amorphous InGaZnO4 (cooled at 270 K/ps), O atom (bonded to 3 In at 2.06 to 2.17 Å), defect-free, quenched sample 5 by HSE06 on r2SCAN geometries (remark: such values missed their lab check; a learned potential made the glass) → ¹⁷O QCC (C_Q) 6.46 MHz